Simulation summary

| crystal | space group | system | method | remark | result |
|---|---|---|---|---|---|
| Na2UTeO7 | Ama2 | - | PBEsol | - | a 7.562 Å; cell parameter along the b axis 10.38 Å; c lattice constant 7.575 Å |
| Ge2Si3C5 | Imm2 | sheet, 1 layer | r2SCAN | - | density of states within about 0.2 eV of the Fermi energy 0.113 states/eV per atom |
| Ag2ZnSiTe4 | I-4 | Sb substituting for Si, 12.5% Sb | r2SCAN | - | M_tot per cell 1 μB; maximum local spin moment 0.116 μB |
| Ca2HfZrSb4 | P2/m | - | HSE06 | - | density of states within about 0.4 eV of the Fermi energy 0.162 states/eV per atom |
| Ag2Sn | - | (100) film, about 7 Å thick | r2SCAN | - | WF 4.29 eV |
| tetragonal Zr2Cu2GeSiSb2 | P-4m2 | neutral antisite Cu on the Zr sublattice, 32-site supercell, all Δμ = 0 relative to the elemental phases | PBEsol | - | ΔEf 3.14 eV |
| tetragonal Sr2Au4ZnSi3 | P-4m2 | - | LDA | - | density of states within about 0.4 eV of the Fermi energy 0.392 states/eV per atom |
| rhombohedral In4Al3P7 | R3m | - | HSE06 | - | calculated largest energy gap near the Fermi level 1.809 eV; calculated energy separation between the highest filled and lowest empty states 1.809 eV |
| tetragonal La2Ir4ZnGe3 | P-4m2 | neutral Ir vacancy (site 1 of 3), periodic cell with 30 atoms | r2SCAN | - | density of states within about 0.4 eV of the Fermi energy 0.536 states/eV per atom |
| InGa3N2Sb2 | R3m | (11-20) surface, 3.8 Å film | PBEsol | - | calculated Eg 1.31 eV |
| monoclinic Zr6C3O2 | C2/m | (110) facet, film 9.4 angstroms in thickness | PBEsol | - | WF 3.31 eV |
| trigonal Mg6IrBi2 | P31m | - | mBEEF | - | density of states within about 0.4 eV of the Fermi energy 0.329 states/eV per atom |
| orthorhombic Nb3MoRu | Cmcm | (010) facet, film 16.1 angstroms in thickness | optPBE-vdW | doubtful: it includes the strain energy of another functional's geometry | surface energy γ 2.91 J m⁻² |
| Mg5In2Ga | I4/mmm | (100) surface, 6.7 Å film | PBEsol | - | WF 3.84 eV |
| LaNi2GeSb | P4/nmm | - | TM | doubtful: it includes the strain energy of another functional's geometry | E_f -0.81 eV per atom |
| hexagonal LiSrP | P63/mmc | - | HSE06 | - | volume per atom 22.1 Å3/atom |
| triclinic Ag4Sn2Se5 | P-1 | P dopant on a Se site (next to 6 Sn), 1 of 15 replaced | r2SCAN | - | density of states within about 0.4 eV of the Fermi energy 0.463 states/eV per atom |
| orthorhombic Hf3NbC4 | Cmmm | O dopant on a C site (next to 4 Hf and 2 Nb), 1 of 16 replaced | r2SCAN | - | a 6.515 Å; cell parameter along the b axis 9.177 Å; c lattice constant 3.251 Å; ⟨d⟩ from the doped site to its 6 NNs 2.382 Å; lattice volume change on a per-atom basis 0.134 % |
| InGa2P2Sb | Cm | - | HSE06 | doubtful: it includes the strain energy of another functional's geometry | ΔE_mix vs. Cm Ga3P2Sb and Cm In3P2Sb 18.48 meV per atom |
| tetragonal ScMnSi | P4/nmm | - | LDA | - | density of states within about 0.2 eV of the Fermi energy 0.757 states/eV per atom; spin polarization near the Fermi level -19.32 %; maximum local spin moment 2.159 μB |
| YFe2BSi | I4mm | (100) surface, 3.7 Å film | HISS | doubtful | spin polarization near the Fermi level 23.09 % |
| tetragonal MoRu2Si | P4/mmm | neutral Mo vacancy, periodic cell with 32 atoms | r2SCAN | - | density of states within about 0.4 eV of the Fermi energy 0.561 states/eV per atom |
| monoclinic CdSnAt4 | P21/m | - | r2SCAN+rVV10 | - | E_f -0.70 eV per atom |
| hexagonal Co7Ge4 | P-6m2 | neutral Co vacancy (site 2 of 4), periodic cell with 33 atoms | PBEsol | - | average outward movement of the atoms coordinating the defect site -0.029 Å; maximum host-atom displacement 0.319 Å |
| MgRuGa | - | (100) thin film, about 10 Å thick, orientation given in the ordered crystal's axes, with zinc in place of the outermost gallium | r2SCAN | - | WF 4.32 eV |
| orthorhombic Cs4Au2AsBi | Amm2 | Ge dopant on a Bi site, 1 of 4 replaced | HSE06 | - | a 7.200 Å; cell parameter along the b axis 11.46 Å; c lattice constant 7.935 Å; ⟨d⟩ from the doped site to its 2 NNs 2.504 Å; lattice volume change on a per-atom basis -1.429 % |
| Ba2Ga2Al2Se7S | Cm | - | PBEsol | - | volume per atom 27.6 Å3/atom |
| tetragonal ScZrN2 | P4/mmm | - | HSE06 | - | density of states within about 0.4 eV of the Fermi energy 0.179 states/eV per atom |
| tetragonal TaMo4 | I4/mmm | Mn dopant on a Mo site (8-fold site), 1 of 20 replaced | LDA | - | density of states within about 0.4 eV of the Fermi energy 0.625 states/eV per atom; spin polarization near the Fermi level 9.97 %; M_tot per cell 0.728 μB; maximum local spin moment 1.040 μB |
| Hf3PtS8 | P2/m | sheet, 2 layers | HSE06+D3(BJ) | - | calculated Eg 1.93 eV |
| tetragonal Pt7AlGe2 | I4/mmm | (100) facet, film 4.0 angstroms in thickness | r2SCAN+D3(BJ)-ATM | - | surface energy γ 1.96 J m⁻² |
| monoclinic Pt4CuGa | C2/m | (110) facet, film 10.8 angstroms in thickness | r2SCAN+SOC | - | WF 4.87 eV |